Computed values

Within HISS, a sheet of CaTlTeI in R3m (1 layer) is found to have a computed smallest direct gap of 3.369 eV.